Calculated properties

Within r²SCANh, t-O2Zr is found to have a calculated least direct gap of 5.62 eV, a density of 6.09 g/cm³ and an energy above competing phases of 26 meV/atom. As measured, it has a density of 5.86 g/cm³ (tetragonal). As measured, O2Zr (tetragonal, P42/nmc) has a smallest direct gap of 5.87 eV (film, nanostructure, 5 nm layers in Al2O3 nanolaminate, Al2O3 absorption subtracted, optical transmission and reflection).